Simulation summary

Crystal; Symmetry; Case; Functional; V/N [Å3/atom]
hafnium gallium carbide (Hf2GaC); R-3m; ε_[11-20] = +0.75%, uniaxial; SevenNet-l3i5 (machine-learned potential); 16.5